Computed values

With r2SCAN with the gap of HSE06, with independent particles, we obtain for GaHfNbO$_6$ (I$\bar{4}$, tetragonal) (gap: HSE06, wavelength: 196, period: 102, width: 30, height: 152) a Re(ñ) of the film at 196 nm of 2.21 and a k (film, λ = 196 nm) of 1.16.